Calculations on ordered In0.5Al0.5Sb (#156) ((0001)-plane biaxial strain: -2.25%) with r2SCAN+rVV10 yield an atomic volume of 30.8 Å3/atom.